rearranged form of amorphous HfO2 with F, then modified (added HF: 6.7 per nm²), recoil ejection of HfF5 from the surface, kick along the outward normal to the group HfF5 as a whole with ligands that it shared with its neighbours, which has 2 Hf-F and 3 F-Hf bonds to the surface and whose Hf lies 1.62 Å below the highest atom, 1.19 nm² cell at 0 K, one trajectory after a recoil of 12.83 eV by r²SCAN molecular dynamics (remark: may be off, as the trajectory didn't conserve energy well; a learned potential made the glass) → vertical displacement of HfF5 at 17.8 fs 0.52 Å, vertical displacement of HfF5 at 37.3 fs 1.03 Å, vertical displacement of HfF5 at 58.3 fs 1.52 Å, vertical displacement of HfF5 at 79.3 fs 2.01 Å, vertical displacement of HfF5 at 101.8 fs 2.51 Å, vertical displacement of HfF5 at 125.8 fs 3.03 Å